DFT results

a Si dangling bond (backed by one Ge, one O and one Si) with added SH near the interface of HfO2/SiO2 on Si0.5Ge0.5(001) strained to Si (0.6 Å into the Si0.5Ge0.5 from interface 1, the upper (001) face of Si0.5Ge0.5 against SiO2) was studied in r2SCAN (remark: one site in one model; the site was built around H, so may be tight; a lower structure may be missing; not checked against measurements), where its passivation reaction energy (negative if exothermic) exchanging atoms with orthorhombic S8 and H2 molecules (Fermi level at mid-gap of Si0.5Ge0.5) equals -1.46 eV and its passivation ΔE (exothermic negative) for reaction with H2S giving off 1/2 H2, Fermi level at gap center of Si0.5Ge0.5 equals -1.18 eV. Within HSE06, a Ge dangling bond (backed by three Ge) with added SH near the interface of Al2O3 on Ge(001) (0.5 Å into the Ge from interface 2, the lower (001) face of Ge against Al2O3) (remark: one site in one model; the site was built around H, so may be tight; a lower structure may be missing; not checked against measurements) is found to have a passivation reaction energy (negative if exothermic) exchanging atoms with orthorhombic S8 and H2 molecules (Fermi level at mid-gap of Ge) of -0.19 eV and a passivation reaction energy ΔE_r (products minus reactants, H2S source, 1/2 H2 by-product, E_F at mid-gap of Ge) of 0.24 eV.